Computed values

We ran HSE on Ba₂Mg₂AsPO [Cmcm] and found that its average distance between P and its 8 nearest neighbours is 3.036 Å.